Ni on the Mg site (Ni(Mg)) in magnesium monoxide (MgO) (charge +1, spin 1/2, about D4h symmetry, nucleus: Mg with 6 O at 2.07 to 2.31 Å, 4.25 Å from the atom with the most spin, mean of 4 alike) was studied in DD-PBE0 on HSE06 geometries, where its quadrupole coupling eQVzz/h of ²⁵Mg equals 6.88 MHz and its net spin on the atom (in its Voronoi cell) equals 0.000 electrons. Within PBEsol on HSE06 geometries, Mg on Al's site next to Zn on Al's site in alpha-Al2O3 in R-3c (charge +1, spin 3/2, about C1 symmetry, nucleus: Mg with 6 O at 1.93 to 2.33 Å, part of the defect, 2.33 Å from the atom with the most spin) is found to have a quadrupole coupling eQVzz/h of ²⁵Mg of 10.1 MHz and a net spin on the atom (in its Voronoi cell) of 0.005 electrons. Within hybrid DFT (HSE06), the Mg–N complex (Mg(Ga)–N(O)) in beta-gallia in C2/m (charge +3, spin 1/2, on the O site with 3 Ga at a mean 1.91 Å and the Ga site with 6 O at a mean 2.00 Å, about C1 symmetry, nucleus: Mg with 5 O at 1.93 to 2.17 Å, part of the defect, 2.62 Å from the atom with the most spin) (remark: the sign means little, as η is near 1) is found to have a quadrupole coupling eQVzz/h of ²⁵Mg of -12.3 MHz and a field-gradient asymmetry η of 0.96.